Q: What does r²SCAN+rVV10 give for FeRh (110) on top of CuTe (001)?
A: The work of separation is 1.42 J/m², the shortest distance across is 2.66 Å and the contact potential is 0.285 eV.

Task: estimate the r²SCAN+rVV10 result for Nb (100) on top of ZnP2 (001) (remark: this method failed a lab check: work of separation).
Answer: work of separation 3.14 J/m²

Q: What does r²SCAN+rVV10 give for CsS (010) on top of MgH2 (101), lattice match 2?
A: The work of separation is 0.393 J/m², the shortest distance across is 2.62 Å and the interface dipole is -1.23 eV.

Q: What does r²SCAN+rVV10 give for InSe (0001) (P63/mmc) on top of Fe3Al2Si3 (001)?
A: The work of separation is 0.754 J/m², the shortest distance across is 2.32 Å and the interface dipole is 0.287 eV.